Cr at the (10-12)[1-210] symmetric tilt grain boundary in hcp Ru, one solute atom per 0.69 nm²
functional: r2SCAN
remark: not checked against measurements
free-surface segregation energy, ΔE_seg^FS, relative to substitutional solute in bulk Ru, with the solute where cleavage leaves it (negative = segregation favored): -0.31 eV